DFT results

SevenNet-l3i5 (machine-learned potential) run on PdNi in No. 164 finished: elastic tensor component C11 = 253.0 GPa, elastic tensor component C12 = 131.9 GPa, elastic tensor component C13 = 53.86 GPa, elastic tensor component C33 = 150.4 GPa, elastic tensor component C44 = -64.36 GPa
r2SCAN run on MgKCsS2 in No. 115 finished: elastic tensor component C11 = 32.15 GPa, elastic tensor component C12 = 38.89 GPa, elastic tensor component C13 = 19.03 GPa, elastic tensor component C33 = 54.26 GPa, elastic tensor component C44 = 7.86 GPa